PET-OMat-S+D3(BJ) (machine-learned potential) predicts that AlB$_4$N$_5$ [Imm2, orthorhombic] (+2% biaxial strain in the (001) plane) has an elastic strain energy of 10.18 meV atom⁻¹ and an average in-plane normal stress (+ tensile, − compressive) of 11.94 GPa.
PET-OMat-S (machine-learned potential) gives MgZn$_4$S$_3$Se$_2$ [R3m, rhombohedral] (+2.4% uniaxial strain along [1-100]) an elastic strain energy of 2.987 meV atom⁻¹ and a uniaxial normal stress (compression negative) of 1.801 GPa.
LDA predicts that ilmenite-type CdSnO$_3$ (+0.75% uniaxial strain along [11-20]) has an elastic strain energy of 0.402 meV atom⁻¹ and a uniaxial normal stress (compression negative) of 1.350 GPa.
r2SCAN predicts that Cs$_2$TiSe$_3$ [Cmcm, orthorhombic] (+2% biaxial strain in the (010) plane, other dimensions held) has an elastic strain energy of 4.481 meV atom⁻¹ and an average in-plane normal stress (+ tensile, − compressive) of 0.967 GPa.